Computed values

According to EAM (force field), PtCuAl2 (I-4m2) has a bulk elastic modulus of 145 GPa. According to PET-OMAD-S (machine-learned potential), InGa₃AlAs₅ (R3m) has a Hill-averaged shear modulus GH of 32.70 GPa, a Young's modulus E in the Hill approximation of 83.29 GPa, an elastic tensor component C11 of 110.3 GPa, an elastic tensor component C12 of 38.85 GPa, an elastic tensor component C13 of 32.55 GPa and an elastic tensor component C33 of 123.0 GPa. At the GGA-PBEsol level, Hg₂InAlI₄ (P1) (biaxially strained by +2.25% in the (001) plane) shows a first-shell Al bond distance (max.) of 2.588 Å and an ε⊥ (normal to the (001) plane) of -0.920 %. At the HSE level, LiCuGa2S4 (I-4) shows a calculated energy band gap of 2.95 eV. According to HSE06+D3, CdI2-type SiS₂ (P3̄m1) (biaxially strained by +3% in the (0001) plane) has a calculated minimum direct band gap of 2.811 eV, a strain energy per atom of 24.40 meV per atom and an average in-plane normal stress (+ tensile, − compressive) of 6.782 GPa. According to DD-r²SCANH, Rb₂KAt₃ (P3̄m1) has a calculated minimum direct band gap of 5.363 eV. According to r²SCAN, Mg₂HgZnSe₄ (I4̄2m) has a hole conductivity effective mass (directional harmonic mean) of 0.365 m_e. At the SevenNet-l3i5 (machine-learned potential) level, SrCdO₂ (R3̄m) shows an elastic tensor component C44 of 34.47 GPa, a Poisson's ratio (Hill) of 0.345, a longitudinal sound speed in the polycrystalline material of 4.679 km s⁻¹, a S-wave velocity of the polycrystalline material of 2.278 km s⁻¹ and a Debye temperature from elastic constants of 305.6 K. At the rev-vdW-DF2 level, SrI₂ (R3̄m) shows a minimum optical phonon frequency ω_min at the Γ point (imaginary modes negative) of 70.09 cm^-1, an orientation-averaged phonon thermal conductivity at room temperature of 0.955 W/(m·K), a 300 K lattice thermal conductivity (LTC) transverse to the c axis of 1.194 W/(m·K), a κL along the c axis at room temperature of 0.477 W/(m·K) and a direction-averaged lattice contribution to the thermal conductivity at room temperature with every element isotopically pure of 0.955 W/(m·K). At the LDA level, O1-NiO₂ (+1.6% axial strain along [11̄00] at fixed cross-section) (remark: doubtful: it relaxed to a cell whose proportions differ from the given one's by over 8%) shows a calculated minimum direct band gap of 0.949 eV. At the r²SCAN+rVV10 level, MgLa₂Al (P4/mmm) shows a mean density of states in a window of roughly ±0.2 eV centred on EF of 0.826 states/eV per atom, an average Fermi velocity of 2.636 10⁵ m/s, a polarization-averaged intraband plasma energy of 2.830 eV, a ħω_p,ab of 2.512 eV, a Drude plasma frequency for light polarized along c of 3.379 eV and a direction-averaged resistivity scaling figure of merit (ρ0λ) of 21.07 10⁻¹⁶ Ω m². According to r²SCAN, TiNbSb (I4/mmm) has a cell volume per atom of 19.5 Å3/atom. According to r²SCAN+D3(BJ), AlBPSb (P3m1) (biaxially strained by +1% in the (0001) plane) has a strain energy per atom of 2.525 meV per atom and an average in-plane normal stress (+ tensile, − compressive) of 2.247 GPa. According to EAM (force field), Zr2PdAu (P4/mmm) has a bulk elastic modulus of 140 GPa. According to PET-OMAD-S+D3(BJ) (machine-learned potential), CuAu₃I₄ (P4̄3m) has a Hill-averaged shear modulus GH of 9.20 GPa, a Young's modulus E in the Hill approximation of 26.15 GPa, a max. Γ phonon freq. (computed cell) of 163.0 cm^-1, an alloy formation enthalpy from the F4̄3m parent compounds CuI and AuI of 2.841 meV per atom, a Poisson's ratio (Hill) of 0.421 and a longitudinal sound speed in the polycrystalline material of 2.881 km s⁻¹. At the HSE level, Mg₃Nb₂O₈ (C2/m) shows a calculated minimum direct band gap of 6.212 eV.